DFT results

When NbCo2CdP3 in P21/m is calculated with r2SCAN+rVV10, the formation energy is -0.55 eV/atom.
We ran r2SCAN+rVV10 on SnRuTeO7 in C2 and found that its formation energy is -1.30 eV/atom.
When CoScVS4 in C2 is calculated with r2SCAN+rVV10, the formation energy is -1.34 eV/atom.
When Sr3RuO5 in C2/c is calculated with DFT-r2SCAN, the formation energy is -2.45 eV/atom.